DFT results

Ca2RhAgN [P4/mmm] by BEEF-vdW => mean atomic volume 20.0 Å³ per atom